Computed values

Ba2ZnCd in P4/mmm was studied in DFT (PBEsol) (remark: doubtful), where its directionally averaged resistivity–mean free path product equals 14.55 10⁻¹⁶ Ω m².